PET-OMAD-S (machine-learned potential) predicts that orthorhombic Cu8 Ge2 Hf1 Sr1 [Cmmm, orthorhombic] (-0.8% biaxial strain in the (010) plane) has an energy relative to the unstrained cell of 1.173 meV/atom and a mean in-plane stress, positive in tension of -1.662 GPa. GFN1-xTB (tight binding) predicts that monoclinic N6 Sn1 Ti5 [C2/m, monoclinic] (+4.5% biaxial strain in the (001) plane, other dimensions held) has an energy relative to the unstrained cell of 60.59 meV/atom and a mean in-plane stress, positive in tension of 20.67 GPa. LAK gives tetragonal Ba1 O6 Pb1 Ti2 [P4/mmm, tetragonal] (-1.5% biaxial strain in the (001) plane) (remark: doubtful: it includes the strain energy of another functional's geometry) an energy relative to the unstrained cell of 22.15 meV/atom. PBE predicts that SnSi9 [R3m] (+1.5% shear strain between [11-20] and [0001]) has an energy relative to the unstrained cell of 0.673 meV/atom and a shear stress of 0.662 GPa. PET-OMat-S (machine-learned potential) gives D022 VPt$_3$ [I4/mmm, tetragonal] (-1% uniaxial strain along [110]) an energy relative to the unstrained cell of 1.410 meV/atom and a uniaxial stress, positive in tension of -3.118 GPa. PET-OMat-S (machine-learned potential) gives orthorhombic Fe1 Mn3 Ni1 Pd3 [Imm2, orthorhombic] (+3% uniaxial strain along [100], other dimensions held) (remark: not the ground state) an energy relative to the unstrained cell of 6.227 meV/atom and a uniaxial stress, positive in tension of 4.605 GPa. vdW-DF-C09 predicts that hexagonal As1 Ba2 Cl2 Cs1 [P$\bar{6}$m2, hexagonal] (+2.25% uniaxial strain along [11-20]) has an energy relative to the unstrained cell of 1.448 meV/atom and a uniaxial stress, positive in tension of 0.565 GPa. revPBE+D3(BJ) gives Ga1 N1 (+2% biaxial strain in the (0001) plane) an energy relative to the unstrained cell of 11.04 meV/atom and a mean in-plane stress, positive in tension of 7.570 GPa. GFN1-xTB (tight binding) predicts that α-Si$_3$N$_4$ [P31c, trigonal] (-2.25% biaxial strain in the (0001) plane) has an energy relative to the unstrained cell of 12.81 meV/atom and a mean in-plane stress, positive in tension of -8.043 GPa. MACE-MPA-0 (machine-learned potential) gives monoclinic Li2 Ni1 O4 Zr1 [C2/m, monoclinic] (-1.6% uniaxial strain along [010]) an energy relative to the unstrained cell of 1.647 meV/atom and a uniaxial stress, positive in tension of -3.219 GPa. PET-MAD-S 1.6 (machine-learned potential) gives MgZnO2 [Cm] (+2% biaxial strain in the (100) plane, other dimensions held) an energy relative to the unstrained cell of 8.717 meV/atom and a mean in-plane stress, positive in tension of 5.702 GPa. MACE-MPA-0 (machine-learned potential) predicts that orthorhombic Fe1 Pd1 Pt2 [Pmmm, orthorhombic] (+1.5% shear strain between [010] and [100]) has an energy relative to the unstrained cell of 1.196 meV/atom and a shear stress of 1.715 GPa. MACE-MPA-0 (machine-learned potential) predicts that CoNiCuSn [P21/m] (-0.75% uniaxial strain along [001]) has an energy relative to the unstrained cell of 0.415 meV/atom and a uniaxial stress, positive in tension of -1.381 GPa. PET-OMAD-S (machine-learned potential) gives tetragonal Ga1 Hg1 In1 Te4 [I$\bar{4}$, tetragonal] (+0.75% biaxial strain in the (001) plane) an energy relative to the unstrained cell of 0.294 meV/atom and a mean in-plane stress, positive in tension of 0.191 GPa. LDA predicts that InGaMgO4 [R3m] (+3.6% shear strain between [1-100] and [0001]) has an energy relative to the unstrained cell of 3.205 meV/atom and a shear stress of 2.515 GPa. PET-OMAD-S (machine-learned potential) predicts that tetragonal Ga1 O6 Pb2 Sb1 [P4/mmm, tetragonal] (-1% biaxial strain in the (100) plane) has an energy relative to the unstrained cell of 2.380 meV/atom and a mean in-plane stress, positive in tension of -3.105 GPa. PET-OMAD-S (machine-learned potential) predicts that Hf3CN2 [P21/m] (-2% biaxial strain in the (001) plane) has an energy relative to the unstrained cell of 14.33 meV/atom and a mean in-plane stress, positive in tension of -9.895 GPa. LDA gives monoclinic ZrO2 [P21/c] (+0.75% biaxial strain in the (001) plane) an energy relative to the unstrained cell of 1.700 meV/atom and a mean in-plane stress, positive in tension of 3.152 GPa. SevenNet-0 (machine-learned potential) predicts that monoclinic Al1 N6 Sc5 [C2/m, monoclinic] (+2% biaxial strain in the (001) plane) has an energy relative to the unstrained cell of 9.747 meV/atom and a mean in-plane stress, positive in tension of 6.859 GPa. vdW-DF-C09 gives monoclinic Ga4 S1 Se7 Tl4 [Pm, monoclinic] (+3% biaxial strain in the (001) plane) an energy relative to the unstrained cell of 10.57 meV/atom and a mean in-plane stress, positive in tension of 1.922 GPa. LDA gives orthorhombic Cd2 Se1 Te2 Zn1 [Imm2, orthorhombic] (+3% biaxial strain in the (100) plane) an energy relative to the unstrained cell of 14.01 meV/atom and a mean in-plane stress, positive in tension of 2.522 GPa. PBEsol predicts that Heusler AuAgZn$_2$ (+2.4% biaxial strain in the (001) plane) (remark: doubtful) has an energy relative to the unstrained cell of -0.918 meV/atom. SevenNet-l3i5 (machine-learned potential) predicts that tetragonal Al1 Fe2 Mo1 [I4/mmm, tetragonal] (-4.5% biaxial strain in the (001) plane) (remark: doubtful) has an energy relative to the unstrained cell of 14.67 meV/atom and a mean in-plane stress, positive in tension of -2.203 GPa. PBE gives rhombohedral Al2 Ga1 O6 Y1 [R32, rhombohedral] (+2% biaxial strain in the (0001) plane) an energy relative to the unstrained cell of 9.617 meV/atom and a mean in-plane stress, positive in tension of 7.363 GPa. LDA predicts that monoclinic Ge1 Si1 [Cm, monoclinic] (-1.5% uniaxial strain along [100]) has an energy relative to the unstrained cell of 2.171 meV/atom and a uniaxial stress, positive in tension of -2.171 GPa. PET-OMat-S (machine-learned potential) predicts that tetragonal Ge1 Ni2 Pt2 Si3 [P4mm, tetragonal] (-1% biaxial strain in the (001) plane) has an energy relative to the unstrained cell of 1.701 meV/atom and a mean in-plane stress, positive in tension of -1.992 GPa. PBEsol gives orthorhombic Cd1 Pb3 Te4 [Imma, orthorhombic] (-2.4% biaxial strain in the (100) plane, other dimensions held) an energy relative to the unstrained cell of 16.99 meV/atom and a mean in-plane stress, positive in tension of -3.740 GPa. PET-OMat-S (machine-learned potential) gives CrVO4-type FeVO$_4$ (+1.5% shear strain between [010] and [001]) an energy relative to the unstrained cell of 0.507 meV/atom and a shear stress of 0.842 GPa. PBE predicts that orthorhombic O6 Si2 Ti1 [C222, orthorhombic] (-3% biaxial strain in the (001) plane, other dimensions held) has an energy relative to the unstrained cell of 21.48 meV/atom and a mean in-plane stress, positive in tension of -7.036 GPa. Stillinger-Weber (force field) gives trigonal S1 Se2 Zn3 [P3m1, trigonal] (+0.5% uniaxial strain along [1-100]) an energy relative to the unstrained cell of 0.140 meV/atom and a uniaxial stress, positive in tension of 0.402 GPa. PET-OMat-S (machine-learned potential) predicts that orthorhombic Hf3 Ni2 Si3 [Cmcm, orthorhombic] (+1% biaxial strain in the (001) plane) has an energy relative to the unstrained cell of 2.928 meV/atom and a mean in-plane stress, positive in tension of 3.022 GPa. PBE predicts that tetragonal Pt3 Sb1 [I4/mmm, tetragonal] (+0.75% shear strain between [100] and [001]) has an energy relative to the unstrained cell of 0.133 meV/atom and a shear stress of 0.330 GPa.